Calculated properties

[LAK on r2SCAN geometries] non-crystalline In–Ga–Zn oxide with [In]:[Ga]:[Zn] = 1:1:2, In atom (with a share of the trapped electrons; neighbours O at 2.14, 2.27, 2.31 and 2.50 Å; nearest metal In at 2.93 Å; 2.01 Å from the defect) at an O vacancy (charge 0; the missing O was bonded to 2 In and 1 Ga; nearest metals In at 2.0 Å, In at 2.4 Å, Ga at 2.6 Å, Zn at 3.1 Å and In at 3.8 Å) (remark: such values missed their lab check, which had only other elements; a learned potential made the glass): ¹¹⁵In quadrupolar coupling constant C_Q = -318 MHz, asymmetry parameter of the nuclear quadrupole interaction = 0.19
[RPBE//rev-vdW-DF2] I loss from cyclic CH(SiI₂)CHCHCHCH* to cyclic CH(SiI)CHCHCHCH* and adsorbed I on Si-terminated Mo₃Si(110): activation energy from the adsorbed reactant = 0.23 eV
[ωB97M-V/SMD//B3LYP-D4] aqueous-phase hydrolysis of the Y-O linkage by water in the YCl₂(H₂O)-OY(OH)₂(H₂O) cluster representing Y₂O₃, neat H₂O, hydrolytic route, 3 added explicit H₂O (remark: this method missed its lab check; the change with temperature is unreliable; the metal has fewer neighbors than in many solids, so may react far more easily than its film; the metal may hold too few waters; ωB97M-V's barriers on metals are below measured ones; forms with a further bridge, which can be much lower, were left out): maximum Gibbs energy rise from the reactants or any minimum to a later transition state at 80 °C = 35.2 kJ mol⁻¹, log10 of the Eyring rate constant per bond (s⁻¹) in pure water at 80 °C = 7.7, maximum Gibbs energy rise from the reactants or any minimum to a later transition state at 160 °C = 34.2 kJ mol⁻¹, log10 of the Eyring rate constant per bond (s⁻¹) in pure water at 160 °C = 8.8
[HSE06 ΔSCF] Al2O3 on 4H-SiC(0001), O atom (bonded to 2 Al at 1.74 to 1.79 Å with an angle of 114°; 3.1 Å into the amorphous Al2O3 from the interface at the Si face (0001) of 4H-SiC) in a stack (remark: atoms' shifts narrowly missed their lab check; one small model of the interface): O 1s core-electron binding energy shift (ΔCEBE), with the a-Al₂O₃ interior average set to zero = -1.40 eV